Computed values

Ni(CH₂CHCH₂)* → Ni(CH₂CHCH)* + H* on the Al-terminated NiAl(100) surface | RPBE//rev-vdW-DF2 | activation energy from the adsorbed reactant: 0.93 eV